Computed values

Formula  Space group  Case  Theory  Work function [eV]
Ca2LaGeN(101) surface  P4/mmm  -  r2SCAN  1.78
Y5Ni2Te2(041) surface  Cmcm  spin-unpolarized  r2SCAN  2.81
ScAgSn2  P4/mmm  (111) surface  r2SCAN  4.15
HfNiGe(112) surface  Pnma  spin-unpolarized  r2SCAN  4.39